monoclinic lithium peroxide (C2/m) (uniaxial [010] strain of -3.6%) was studied in PET-OMat-S+D3(BJ) (machine-learned potential), where its average κ_L at room temperature equals 14.93 W/(m·K) and its lattice thermal conductivity (κ_xx + κ_yy + κ_zz)/3 at room temperature with one isotope per element equals 15.06 W/(m·K).
chalcopyrite CuAlS2 (I-42d) (at 4 GPa) was studied in PET-MAD-S 1.6 (machine-learned potential), where its average κ_L at room temperature equals 5.816 W/(m·K), its κ_ph(300 K) perpendicular to the c axis equals 5.883 W/(m·K), its lattice thermal conductivity κ_L along c at room temperature equals 5.681 W/(m·K) and its lattice thermal conductivity (κ_xx + κ_yy + κ_zz)/3 at room temperature with one isotope per element equals 5.843 W/(m·K).